First-principles data

According to r2SCAN+rVV10 with HSE06 band edges, 1L-GaS supported on W(110) (remark: this method failed a lab check: a barrier's change between two contacts, against spectra) has a Schottky barrier to the conduction band of 0.727 eV and a Schottky barrier to the valence band of 2.547 eV. At the r2SCAN with hybrid band edges level, an a-Dy₀.₆Hf₀.₄O₁.₇/GaN gate stack (remark: a learned potential made the glass; this method failed a lab check: barrier for electrons; 4f levels left out) shows a conduction band offset (insulator relative to the semiconductor) of 1.651 eV. According to r2SCAN+rVV10 with HSE06 band edges, a Th(100)/Sr₄P₂O(001) Schottky contact (remark: this method failed a lab check: a barrier's change between two metals on one substrate) has a Schottky barrier to the conduction band of 0.03 eV and a Schottky barrier to the valence band of 1.88 eV. At the r2SCAN+rVV10 with HSE06 band edges level, a Nb₅Se₄(110)/Ag₂SiO₃(001) Schottky contact (remark: this method failed a lab check: a barrier's change between two metals on one substrate) shows a Schottky barrier to the conduction band of 0.40 eV and a Schottky barrier to the valence band of 1.62 eV. According to r2SCAN with hybrid band edges, an a-Dy₀.₇Ga₀.₃O₀.₉₁N₀.₃₉/GaN gate stack (remark: a learned potential made the glass; this method failed a lab check: barrier for electrons; 4f levels left out) has a conduction band offset (insulator relative to the semiconductor) of 1.016 eV. According to r2SCAN+rVV10 with HSE06 band edges, the Pd(111)–LaOCl(001) (matlockite type) interface has a Schottky barrier to the conduction band of 2.23 eV. At the r2SCAN+rVV10 with HSE06 band edges level, a Sc₂C(011̄1)/AgInTe₂(001) Schottky contact (remark: this method failed a lab check: a barrier's change between two metals on one substrate) shows a Schottky barrier to the conduction band of -0.04 eV and a Schottky barrier to the valence band of 0.84 eV. At the r2SCAN with HSE06 band edges level, Fe₂CuGe₂ deposited on 6H-SiC(0001) (remark: this method failed its lab check) shows a Schottky barrier to the conduction band of 0.67 eV and a Schottky barrier to the valence band of 2.24 eV.